DFT results

crystal & symmetry & functional & remark & result \\
\hline
orthorhombic V$_{2}$O$_{3}$F & #63 & r2SCAN+U & - & second-order elastic constant C$_{44}$ 72.6 GPa; second-order elastic constant C$_{55}$ 75.1 GPa; second-order elastic constant C$_{66}$ 34.3 GPa \\
orthorhombic Ba$_{3}$Ag$_{9}$In$_{2}$ & #71 & r2SCAN & - & volume per atom 25.0 A^3/atom \\
hexagonal Y$_{3}$Mg$_{3}$Cu$_{2}$Au & #189 & r2SCAN & - & optical dielectric constant (real part, 633 nm) -8.2; imaginary part of the dielectric function at 633 nm 19 \\
tetragonal TaW$_{5}$Mo$_{4}$ & #123 & r2SCAN & - & volume per atom 16.0 A^3/atom \\
orthorhombic VFeSi & #62 & r2SCAN & metallic, and in good metals electrons carry most of the heat & B/G 1.95; P-wave velocity V$_{P}$ 6.93 km s⁻¹; transverse sound velocity 3.82 km s⁻¹; average sound velocity 4.26 km s⁻¹; θ$_{D}$ 548 K; minimum phonon thermal conductivity 1.5 W/(m·K) \\
tetragonal ordered Hf$_{3}$In$_{0.8}$Al$_{0.2}$ & #123 & r2SCAN & - & (ρλ)_max (worst transport axis) 19.9 ×10⁻¹⁶ Ω m² \\
triclinic CuSe$_{6}$Br$_{2}$ & #2 & r2SCAN+rVV10 & - & effective mass of electrons 4.20 mₑ \\
trigonal RbBaAsI$_{6}$ & #149 & r2SCAN+rVV10 & - & volume per atom 48.1 A^3/atom \\
trigonal Ba$_{3}$LaHf$_{2}$O$_{9}$ & #164 & r2SCAN & - & average net Bader charge per Ba atom 1.59 e; average net Bader charge per La atom 2.08 e; average net Bader charge per Hf atom 2.67 e; average net Bader charge per O atom -1.36 e \\
PrTl$_{2}$KI$_{6}$ & #146 & r2SCAN+rVV10 & 4f levels left out & theoretical smallest direct gap 3.26 eV; theoretical fundamental gap including spin–orbit effects 3.03 eV; theoretical SOC-corrected minimum direct gap 3.08 eV \\
tetragonal HfTiMoCu & #99 & r2SCAN & - & B$_{0}$ 147 GPa \\
orthorhombic CsMgAuSe$_{2}$ & #67 & r2SCAN+rVV10 & - & volume per atom 29.2 A^3/atom \\